DFT results

Q: What does MS2 give for In2Ga4P3As3 [#1]?
A: The calculated maximum gap around the Fermi energy is 0.576 eV and the calculated energy separation between the highest filled and lowest empty states is 0.576 eV.

Task: estimate the r2SCAN result for MgZrN2 [#166].
Answer: bulk modulus 191 GPa

Q: What does HSE06 give for LaNi2SnP [#129] (remark: doubtful: it includes the strain energy of another functional's geometry)?
A: The formation energy from the elements is -0.81 eV/atom.

Q: What does PBEsol give for the (100) surface of HfGa2 [Cmmm] (3.9 Å film)?
A: The surface energy γ is 1.77 J m⁻².

Task: estimate the r2SCAN result for the In5As2Sb3(11-20) surface [#166] (t_film = 8.2 Å) (remark: doubtful).
Answer: near-Fermi-level density of states (DOS, window half-width ≈ 0.2 eV) 0.389 states/eV per atom

Task: estimate the WC result for the (001) surface of Pt2Pd5 [C2/m] (6.1 Å film).
Answer: work function Φ 4.73 eV

Task: estimate the HSE06 result for an aluminum substitutional on cobalt in Sc3Co2Pd [#123] (site fraction 1/8).
Answer: near-Fermi-level density of states (DOS, window half-width ≈ 0.4 eV) 0.401 states/eV per atom, spin polarisation near the Fermi level 24.22 % and max. atomic spin moment ms 1.673 μ_B

Task: estimate the TASK result for Ba2TbNbO6 [I4/m].
Answer: magnetization M 0.60 μB/atom

Task: estimate the r2SCAN result for a neutral phosphorus monovacancy (site 2 of 4) in CdAl4P4Se [#160] (40-atom simulation cell, with respect to the elemental phases).
Answer: E_f 4.56 eV

Q: What does r²SCAN+rVV10 give for a free-standing 2D crystal of GaGeSe [#166] (1-layer)?
A: The electron affinity (EA) is 4.21 eV.

Task: estimate the PBEsol result for Zr2VN2 [#12].
Answer: near-Fermi-level density of states (DOS, window half-width ≈ 0.2 eV) 0.406 states/eV per atom

Task: estimate the HSE06 result for the (010) surface of Sr2FeTaO6 [P21/c] (5.6 Å film) (remark: not the ground state).
Answer: electron affinity (EA) 1.77 eV

Q: What does MS-PBEl give for the MgNbPt2(110) surface [#123] (t_film = 6.1 Å)?
A: The near-Fermi-level density of states (DOS, window half-width ≈ 0.2 eV) is 0.552 states/eV per atom.

Task: estimate the HSE06 result for the (100) surface of YInV2O8 [I-4m2] (7.0 Å film).
Answer: calculated VBM–CBM gap 4.24 eV

Q: What does PBEsol give for Hf6ReW2Pt3 [Cmmm]?
A: The V/N is 17.6 Å^3/atom.

Task: estimate the BEEF-vdW result for the SmNi2Ge2(100) surface [#139] (t_film = 4.1 Å).
Answer: near-Fermi-level density of states (DOS, window half-width ≈ 0.2 eV) 1.873 states/eV per atom, spin polarisation near the Fermi level 67.07 % and max. atomic spin moment ms 5.541 μ_B

Task: estimate the DD-RSH-CAM result for a neutral fluorine monovacancy (site 4 of 4) in TlCdZrF7 [#63] (cell size N_atoms = 40).
Answer: total magnetic moment per cell 1 μ_B

Task: estimate the SevenNet-0 (machine-learned potential) result for Mg4Mn3CdS4Te4 [Cm].
Answer: formation energy from the elements -0.76 eV/atom

Task: estimate the HSE06 result for La6As2P3S [#2].
Answer: near-Fermi-level density of states (DOS, window half-width ≈ 0.4 eV) 0.172 states/eV per atom

Task: estimate the r2SCAN result for the RuIr3Co(001) surface [#12] (t_film = 10.1 Å) (remark: doubtful).
Answer: near-Fermi-level density of states (DOS, window half-width ≈ 0.2 eV) 1.041 states/eV per atom, spin polarisation near the Fermi level -8.71 % and max. atomic spin moment ms 1.983 μ_B

Task: estimate the PET-OMAD-S (machine-learned potential) result for a neutral aluminum-on-titanium antisite (site 1 of 2) in Ti2AlC [#160] (64-atom simulation cell, with respect to the elemental phases).
Answer: E_f 1.75 eV

Q: What does PBEsol give for a cobalt substitutional on palladium in a sheet of PdF4 (site fraction 1/4) (remark: doubtful)?
A: The work function Φ is 8.96 eV.

Q: What does HSE03 give for the (100) surface of CdZn4O5 [I-4] (3.7 Å film)?
A: The calculated min. direct gap is 2.529 eV.

Task: estimate the LDA result for the Ta2Ru(101) surface [#123] (t_film = 12.1 Å).
Answer: work function Φ 4.51 eV